Calculations on ordered Rb0.5K1.5CrO4 [P-3m1] with DFT-r2SCAN yield a zz component of the Rb electric-field-gradient tensor in its principal axis system of -11.0 ×10²¹ V/m², an EFG asymmetry parameter η at the Rb site of 0.00, a Rb NQCC (absolute value) of 35.5 MHz, a highest pure quadrupole resonance frequency of rubidium of 17.7 MHz, a zz component of the Cr electric-field-gradient tensor in its principal axis system of -0.72 ×10²¹ V/m² and an EFG asymmetry parameter η at the Cr site of 0.00.

Calculations on InLa2Rb3O6 [C2/m] with DFT-r2SCAN yield a calculated VBM–CBM gap of 3.32 eV.

Calculations on PdNb3 [Cmmm] with DFT-r2SCAN yield a volume-normalised absorption cross-section of a small spherical particle in water over 400–700 nm of 13 μm²/μm³ and a volume-normalised absorption cross-section of a small spherical particle in water over 700–1350 nm of 3.0 μm²/μm³.

With DFT-r2SCAN, we obtain for Ir3W2B5 [Imm2] a resistivity–mean free path product along the worst axis of 20.2 ×10⁻¹⁶ Ω m².

With DFT-r2SCAN, we obtain for MgPuAsN [R-3m] a local magnetic moment on Pu of 3.74 Bohr magnetons, a local magnetic moment on As of -0.09 Bohr magnetons and a local magnetic moment on N of -0.34 Bohr magnetons.

With r2SCAN shifted to the HSE06 gap + spin-orbit coupling, we obtain for K2AtCl [R-3m] a RI (long-wavelength limit) of 1.74, an ε∞ of 3.01, an optical constant n at 589 nm of 1.78, a Δn(λ → ∞) of 0.008, a double refraction for 589 nm light of 0.006 and a Vd of 20.

With r2SCAN+rVV10, we obtain for C32H32ClN4O4Ru2 [I-4] a nitrogen 2p occupation number per atom of 4.0, a barycentre of the filled part of the N 2p band referenced to the valence band edge Ev of -5.49 eV, a hydrogen 1s occupation number per atom of 0.7, a barycentre of the filled part of the H 1s band referenced to the valence band edge Ev of -6.31 eV, a ruthenium 4d occupation number per atom of 6.4 and a barycentre of the filled part of the Ru 4d band referenced to the valence band edge Ev of -2.54 eV.

With DFT-r2SCAN, we obtain for SnGa4Zn3Ba2 [P-4m2] a gallium 4p occupation number per atom of 2.8, a Ga 4p-band center vs. EF (occupied states) of -2.50 eV, a tin 5s occupation number per atom of 1.3, a Sn 5s-band center vs. EF (occupied states) of -7.66 eV, a tin 5p occupation number per atom of 2.9 and a Sn 5p-band center vs. EF (occupied states) of -3.43 eV.

With DFT-r2SCAN, we obtain for La5IrSn2 [Pbam] a reflectivity at 450 nm of 42 %, a reflectivity at 550 nm of 45 %, a reflectivity at 633 nm of 48 % and a reflectivity at 650 nm of 48 %.

Calculations on SnRuCeH2 [P63/mmc] with DFT-r2SCAN yield a total magnetic moment per atom of 0.00 Bohr magnetons per atom.

Calculations on Mg2CoH4 [Cmcm] with DFT-HSE06 yield a calculated smallest direct gap of 1.59 eV.

With r2SCAN+U shifted to the HSE06 gap, we obtain for Mo2La2O7 [Pnnm] an a-axis refractive index at 589 nm of 2.78, an index of refraction along b at a wavelength of 589 nm of 2.45 and a refractive index n in the crystallographic c direction at λ = 589 nm of 2.61.

Calculations on CsNaCoCl4 [P21/m] with r2SCAN+U+rVV10 yield a ΔE_hull of 50 meV atom⁻¹ and a calculated density of 3.00 g/cm^3.

With DFT-r2SCAN, we obtain for In2CuS4 [Fd-3m] an interband ε2 at 0.5 eV of 21, an interband ε2 at 0.75 eV of 5.0, an interband ε2 at 1 eV of 5.2, an interband ε2 at 1.25 eV of 1.5, an interband ε2 at 1.5 eV of 0.84 and an interband ε2 at 2 eV of 0.57.

Calculations on WVMg2O6 [P21/c] with r2SCAN+U yield a V NQCC (absolute value) of 7.05 MHz, a highest pure quadrupole resonance frequency of vanadium of 1.37 MHz, a zz component of the W electric-field-gradient tensor in its principal axis system of 9.33 ×10²¹ V/m² and an EFG asymmetry parameter η at the W site of 0.71.

Calculations on ordered LiAgAuIn0.5Al0.5 [P-4m2] with DFT-r2SCAN yield an indium 5p occupation number per atom of 2.7, an In 5p-band center vs. EF (occupied states) of -2.99 eV, an aluminum 3p occupation number per atom of 2.7 and an Al 3p-band center vs. EF (occupied states) of -3.51 eV.